According to GGA-PBEsol, a (110) surface slab of RuW4Ta5 (around 9 angstroms thick, outermost ruthenium swapped out for nickel) has a work function of 4.80 eV.